Calculated properties

## AlBiO<sub>3</sub> (Pcca)
r²SCAN results
density: 7.07 g/cm³
energy above competing phases: 46 meV/atom
cohesive energy: 5.15 eV/atom
experimental value: AlBiO3 (perovskite, R3c): density 8.201 g/cm³ (from unit-cell volume)